OH-terminated α-quartz SiO2(0001) with 9.7 OH nm⁻² as geminal silanols, N atom (in C12H33N4Zr; bonded to H, 2 C and Zr; donating an H bond to O) of reacted Zr(NEtMe)4 (turned into C12H33N4Zr (with H from the slab, on O)), θ = 0.70 nm⁻² by HSE06 ΔSCF on r2SCAN+rVV10 geometries (remark: its lab check passed, but had no case like this; other products may be lower) -> core-level N 1s binding energy (from the vacuum level of the adsorbate-free surface, calibrated to one measured line) 405.39 eV
underdense amorphous InGaZnO4 of density 5.24 g/cm³, O atom (bonded to 2 Ga and 1 Zn at 1.86 to 1.97 Å), defect-free quenched configuration #1 by LAK on r2SCAN geometries (remark: such values missed their lab check; a learned potential made the glass) -> quadrupole coupling C_Q of ¹⁷O 4.93 MHz